First-principles data

At the DD-PBE0 on HSE06 geometries level, an O vacancy complexed with Hf-site Sn in monoclinic HfO2 (space group P21/c) (charge -1, spin 1/2, on the O site with 3 Hf at a mean 2.08 Å, about C1 symmetry, nucleus: O with 2 Hf at 2.00 to 2.09 Å and 1 Sn at 2.12 Å, 2.12 Å from the atom with the most spin) shows an isotropic ¹⁷O hyperfine coupling a of -35.5 MHz, an axial ¹⁷O hyperfine coupling b (A∥ = a + 2b) of -5.26 MHz, a quadrupole coupling eQVzz/h of ¹⁷O of -2.09 MHz and a net spin on the atom (in its Voronoi cell) of 0.039 electrons.
According to DD-PBE0 on HSE06 geometries, P on Si's site next to a vacancy of O in alpha-quartz SiO2 (space group P3221) (charge 0, spin 1/2, about C1 symmetry, nucleus: O with 1 P at 1.60 Å and 1 Si at 1.63 Å, 3.43 Å from the atom with the most spin) has an isotropic ¹⁷O hyperfine coupling a of 4.90 MHz, an axial ¹⁷O hyperfine coupling b (A∥ = a + 2b) of -3.54 MHz, a quadrupole coupling eQVzz/h of ¹⁷O of -7.77 MHz and a net spin on the atom (in its Voronoi cell) of 0.020 electrons.